Computed values

Crystal; Case; Theory; Result
aqueous [WO2(C6H6O7)(OH)]⁻; "distorted octahedral, singlet, ligand bound by 1 alcohol O and 2 carboxyl O, protonated at carboxyl O ×2; ligand, in any protonation state: citrate"; B3LYP-D4/C-PCM with no outer waters; "bond length from W to the ligand's alcohol O 1.957 Å; shortest tungsten–carboxyl oxygen bond length 2.199 angstrom; W–O(ligand carboxyl) bond length (max.) 2.459 angstrom; shortest bond length from W to oxo 1.740 Å; longest bond length from W to oxo 1.747 Å; tungsten–hydroxide bond length 1.929 angstrom"
aqueous [WO(C4H4O5)(OH)2] complex; "distorted octahedral, singlet, ligand bound by 1 alcohol O and 2 carboxyl O, protonated at carboxyl O; ligand, in any protonation state: L-malate"; B3LYP-D4/C-PCM with no outer waters; "bond length from W to the ligand's alcohol O 1.924 Å; shortest tungsten–carboxyl oxygen bond length 2.068 angstrom; W–O(ligand carboxyl) bond length (max.) 2.404 angstrom; W–O(oxo) bond distance 1.711 angstrom; tungsten–hydroxide bond length 1.892 angstrom"